DFT results

Crystal, Space group, System, Functional, Longest distance from O to its first shell of neighbours [Å], Strain normal to the (001) plane [%]
BaSrTe2O6, Pm, +3% biaxial strain in the (001) plane, DFT-LDA, 1.903, -2.029